Calculations on a-Sn0.73W0.19In0.08O2.15 with r²SCAN+rVV10 (remark: a learned potential made the glass) yield a harmonic specific heat at 500 K of 0.420 J/(g K) and a harmonic specific heat at 600 K of 0.435 J/(g K).